DFT results

- SrAg4Ge2 [Cmmm]: r2SCAN ρel-ph (T = 300 K, lowest-resistivity direction) 11.52 uOhm cm
- Ga₃SiCN₃ [Pm, #6]: r2SCAN maximum directional lattice thermal conductivity at room temperature from the Boltzmann transport equation with r2SCAN 152.75 W/m·K, r2SCAN isotope effect P = (κ_pure − κ_nat)/κ_nat on the lattice thermal conductivity at room temperature 7.2 %
- chalcopyrite CuAlTe₂: HSEsol V/N 26.8 Å3/atom
- Ga₂Si₄O₁₁ [P1, #1]: r²SCAN+rVV10 maximum directional lattice thermal conductivity at room temperature from the Boltzmann transport equation with r2SCAN 10.00 W/m·K
- KN₅ [Cmcm, #63]: r2SCAN magnetic moment per atom 0.00 μ_B/atom
- KScS₂ [R3̄m, #166]: r²SCAN+rVV10, without spin-orbit coupling, over all directions conduction-band effective mass 0.73 m_0
- Hg2Ge2AsP3 [C2]: r2SCAN (remark: without scattering by electrons) κph,a (300 K, r2SCAN BTE) 1.89 W/m·K, r2SCAN lattice thermal conductivity κL in the b direction at room temperature from the phonon Boltzmann equation 1.86 W/m·K, κL along c at room temperature (r2SCAN-BTE) 1.98 W/m·K, lattice contribution to the thermal conductivity at room temperature (directional average, single isotope per element, r2SCAN + BTE) 1.89 W/m·K, maximum directional lattice thermal conductivity at room temperature from the Boltzmann transport equation with r2SCAN 2.00 W/m·K
- CaMg(AsO₄)F [C2/c, #15]: HSE06 calculated VBM–CBM gap 6.33 eV
- Sn₂P₂S₆ [P2₁/c, #14]: strained cells' stresses (r²SCAN+rVV10) longitudinal elastic modulus (AMSET input) 46 GPa
- Fe₅Ga₃Ge₂ [C2/m, #12]: r2SCAN V/N 13.0 Å3/atom
- AgMgGaTe₃ [Cm, #8]: perturbation theory (r²SCAN) ion-clamped dielectric constant passed to AMSET 7.9
- Cu₆CoO₈Cl [Fm3̄m, #225]: r²SCAN+U (remark: without scattering by electrons or spins; metallic, and in good metals electrons carry most of the heat; the lattice part leaves out scattering by electrons, so may be too high) lattice thermal conductivity along the a axis at room temperature from the Boltzmann transport equation with r2SCAN+U 11.23 W/m·K, r2SCAN+U phonon thermal conductivity in the b direction at room temperature from the Boltzmann transport equation 11.23 W/m·K, r²SCAN+U Boltzmann transport lattice thermal conductivity κ_lat along [001] at room temperature 11.23 W/m·K, largest principal value of the r2SCAN+U BTE lattice thermal conductivity tensor at room temperature 11.23 W/m·K, directionally averaged isotopically pure lattice thermal conductivity κ_lat at room temperature from the Boltzmann transport equation with r²SCAN+U 11.42 W/m·K
- Zn₂Sn₂Sb₃P [C2, #5], (100) surface plane: r²SCAN+rVV10 surface energy per unit area 0.70 J m⁻²
- Ti₄BN₂ [Cmcm, #63]: r2SCAN E_form -1.44 eV atom⁻¹
- SnWO4 [Pnna]: r²SCAN+rVV10 calculated VBM–CBM gap 1.37 eV; vs experiment: band gap 1.7 eV (α (orthorhombic), indirect, approximate)
- LiInTeS [I212121]: r²SCAN's bands fitted to HSE06's (with spin-orbit coupling) HSE06+SOC band gap of the bands used 2.27 eV
- SrN₂ [I4/mmm, #139], gap: HSE06, wavelength: 365, period: 100, width: 30, height: 150: r²SCAN, with independent particles real part of the film's complex refractive index at 365 nm 0.46, extinction coefficient k of the film at 365 nm 0.46
- Y₃Rh₄Hg [R3̄m, #166], (011̄8) surface plane: PBEsol vacuum work function 3.75 eV
- PbB₂Se₄ [I422, #97]: a calculation of effective masses (r²SCAN on HSE06's structure, without spin-orbit coupling) energy separation between the highest and second-highest valence bands at the VBM k-point 0.50 eV
- Pd₃SnH [Pm3̄m, #221]: Eliashberg theory (on r²SCAN's linear response, with PBEsol's spin-orbit correction) Sommerfeld coefficient γ (r2SCAN, SOC-corrected where applicable) 12.14 mJ/(mol K²), anisotropic Eliashberg Tc (r2SCAN, with any spin-orbit correction) 3.8 K, electron-phonon coupling constant 0.70, Tc from the isotropic Eliashberg equations using r2SCAN with any SOC correction applied 3.1 K, relative width of the superconducting gap distribution on the Fermi surface in r2SCAN, with any spin-orbit coupling correction 73 %, clean-limit London penetration depth (r2SCAN, with any spin-orbit correction) 50 nm
- Hf₆ON [R3̄, #148], temperature: 1000, mass of: Hf, mass: 16.0: Boltzmann equation in r²SCAN, with Hf's mass set to 16 (remark: without scattering by electrons; metallic, and in good metals electrons carry most of the heat; the lattice part leaves out scattering by electrons, so may be too high) κl,b (1000 K, BTE, r2SCAN, mass substitution on one element) 8.26 W/m·K, phonon thermal conductivity in the c direction at 1000 K from the BTE with r2SCAN force constants and one element assigned a different mass 9.74 W/m·K
- AgCdGaTe₃ [Cm, #8], (112) surface plane: r2SCAN surface energy per unit area 0.28 J m⁻²
- Y2IrO6 [P21/c]: HSE06 calculated VBM–CBM gap 1.83 eV
- Ba₄Pt₃O₉ [P1, #1]: r²SCAN0 calculated minimum vertical gap between the valence and conduction bands 4.69 eV, D_calc 8.49 g cm⁻³, energy above the convex hull of competing phases -28 meV atom⁻¹
- In₂AlN₃ [Cmc2₁, #36], bands: hse06, direction: fastest, kelvin: 300, field: 100, length: 50: ensemble Monte Carlo (on r²SCAN's valleys corrected by HSE06) peak electron drift velocity 3.22 10⁷ cm/s, E-field to attain 90% of max. electron velocity 100 kV/cm, field strength at which the electron drift velocity vd peaks 150 kV/cm, electron velocity roll-off from the peak field Ep to 2E_p 29 %, electron drift velocity at 100 kV/cm 2.84 10⁷ cm/s, average energy per electron in an electric field of 100 kV/cm 0.192 eV
- CuAlSeS [Cc, #9]: HSE06 E_form -0.89 eV atom⁻¹
- YCuTe₂ [P2/m, #10]: r2SCAN bulk elastic modulus 47 GPa
- CdAl4O7 [C2/c]: r2SCAN maximum directional lattice thermal conductivity at room temperature from the Boltzmann transport equation with r2SCAN 10.27 W/m·K
- SrBi₂O₆ [P3̄1m, #162], (0001) surface plane: r²SCAN+rVV10 surface energy per unit area 0.87 J m⁻²
- Mg3Ni2Ga [Fd-3m], double counting: fixed, bands: pbesol, kelvin: 600: PBEsol+DMFT at 600 K with a fixed double counting, paramagnetic, with an assumed rate for phonons (remark: with mostly assumed scattering) paramagnetic-state electrical resistivity at 600 K from dynamical mean-field theory 33 uOhm cm, paramagnetic DMFT Seebeck coefficient at 600 K -31.7 μV/K
- Fe5Sn2B [I4/mcm]: r2SCAN magnetic moment per atom 1.56 μ_B/atom
- BaAl₂O₄ [P6₃22, #182]: r2SCAN magnetic moment per atom 0.00 μ_B/atom